Calculated properties

crystal; symmetry; theory; result
triclinic C7H12ClO6P; P-1, no. 2; r2SCAN+rVV10; "O 2p orbital occupancy per atom 4.5; mean energy of the filled oxygen 2p states measured from the valence band edge -3.49 eV; Cl 3p orbital occupancy per atom 5.1; mean energy of the filled chlorine 3p states measured from the valence band edge -2.42 eV"
KNa4CuO2Se; P4/mmm; r²SCAN; "K 3p orbital occupancy per atom 5.9; mean energy of the filled potassium 3p states measured from the valence band edge -13.18 eV; Cu 3d orbital occupancy per atom 9.5; mean energy of the filled copper 3d states measured from the valence band edge -1.50 eV; O 2p orbital occupancy per atom 5.3; mean energy of the filled oxygen 2p states measured from the valence band edge -2.45 eV"
monoclinic CoBaN3; C2/m, no. 12; r²SCAN; "Ba 5p orbital occupancy per atom 6.0; mean energy of the filled barium 5p states measured from the valence band edge -13.24 eV; Co 3d orbital occupancy per atom 7.4; mean energy of the filled cobalt 3d states measured from the valence band edge -2.75 eV; N 2p orbital occupancy per atom 3.6; mean energy of the filled nitrogen 2p states measured from the valence band edge -5.44 eV"
Sc2Pt9Bi; P4/mmm; r²SCAN; "Bi 6p orbital occupancy per atom 2.9; EF-referenced center of mass of the occupied Bi 6p partial DOS -5.52 eV"
triclinic Bi24B2O39; P1, no. 1; r²SCAN; "O 2p orbital occupancy per atom 5.0; mean energy of the filled oxygen 2p states measured from the valence band edge -2.56 eV"
monoclinic Ag2TeSe2; C2/m, no. 12; r2SCAN+rVV10; "Se 4p orbital occupancy per atom 4.6; EF-referenced center of mass of the occupied Se 4p partial DOS -3.60 eV"
Y3Pd; Cmcm; r²SCAN; "Y 4d orbital occupancy per atom 2.0; EF-referenced center of mass of the occupied Y 4d partial DOS -1.35 eV; Pd 4d orbital occupancy per atom 9.2; EF-referenced center of mass of the occupied Pd 4d partial DOS -3.58 eV"
trigonal ZrSc2Ba3O9; P-3m1, no. 164; r²SCAN; "Ba 5p orbital occupancy per atom 5.9; EF-referenced center of mass of the occupied Ba 5p partial DOS -10.44 eV; Sc 3d orbital occupancy per atom 1.2; EF-referenced center of mass of the occupied Sc 3d partial DOS -2.11 eV; Zr 4d orbital occupancy per atom 1.9; EF-referenced center of mass of the occupied Zr 4d partial DOS -2.55 eV"